crystal, case, functional, remark, result
(100) HfF4, "ligand transfer F* + TiCl4 → Cl* + TiFCl3, which hands Cl to a top Hf atom (originally bonded to 6 F; already with 2 Cl in place of as many F), periodic surface cell, 1.52 nm² in area", rev-vdW-DF2//r2SCAN+rVV10, not checked against measurements; other bonds change too, "overall reaction energy, separated reactants to separated products 0.68 eV; reaction energy to the adsorbed products, referenced to the separated reactants, excluding desorption -0.17 eV; ΔE_des of the gaseous product 0.86 eV"
elementary step NiCl2* + * → NiCl* + Cl* on Ni2Al3(10-11) with Al termination, -, optB88-vdW//rev-vdW-DF2, this method puts whole depositions too far uphill, ΔrE for separately adsorbed species -0.26 eV
non-crystalline InGaZnO4, "reaction In-O + H2S → In-SH + H-O of one molecule with one In-O bond, at one 2.23 Å bond picked for a low transition state, with the attacked In bonded to 6 O, and the leaving O to 1 Ga, 2 Zn and 1 In at angles of 95°, 123° and 126° to the bond", rev-vdW-DF2 on r2SCAN+rVV10 geometries, the same calculation in r2SCAN+rVV10 missed its lab check on reaction energies; a learned potential made the glass; other bonds change too; the search is unsure in glasses with a metal; the molecule falls apart with no barrier, "ΔE_rxn (vs. free molecule + empty glass, negative = favourable) -0.20 eV"
chlorinated α-Al2O3(0001) with surface densities of 5.1 nm⁻² terminal Cl and 5.1 nm⁻² bridging OH, "reaction O-H* + WF6 → O-WF5* + HF (first ligand exchange), simulation box cross-sectional area: 1.37 nm2", r2SCAN+rVV10, not checked against measurements; other bonds change too, overall reaction energy ΔE (isolated reactants → isolated products) 2.00 eV; ΔE_rxn from separated reactants to products still adsorbed on the surface 1.51 eV; volatile by-product desorption energy 0.49 eV
the reaction CH2NH2* → CH2* + NH2* on Ni/Si-terminated NiSi(010) (axes b < a < c), -, rev-vdW-DF2, not checked against measurements, ΔrE for separately adsorbed species -0.42 eV
otherwise H-covered 2×1 surface of 3C-SiC(001), "reaction CH3* + H* → CH4(g) (recombinative desorption) at the two atoms of one dimer (Si-CH3 and Si-H), slab model with a 1.52 nm² lateral cell", RPBE//r2SCAN+rVV10, not checked against measurements; other bonds change too, "E_rxn to fully separated products 2.02 eV; ΔEr to the adsorbed product state, prior to desorption 2.15 eV; energy of desorption of the gaseous product -0.13 eV"
the reaction CH3NCH2* → CH3NCH* + H* on Si-terminated Mo5Si3(110), -, optB88-vdW//rev-vdW-DF2, not checked against measurements, ΔrE for separately adsorbed species 0.17 eV
hydroxylated wurtzite ZnO(0001) surface with a bridging OH density of 5.6 nm⁻², "reaction OH* + N2H4 → NHNH2* + H2O (surface group's replacement), slab model with a 1.08 nm² lateral cell", ωB97M-V//r2SCAN+rVV10, not checked against measurements; the polar slab has an unscreened field; the product isn't quite the equation's, "reaction energy ΔE, separated reactants → separated products -0.13 eV; reaction energy to the adsorbed product state, referenced to the separated reactants, before desorption -1.20 eV; energy of desorption of the gaseous product 1.07 eV"